First-principles data

Crystal & Space group & Functional & Worst-axis ρ0λ [×10⁻¹⁶ Ω m²] \\
\hline
HfPd₈Sb₂ & Immm, No. 71 & r2SCAN & 42.0 \\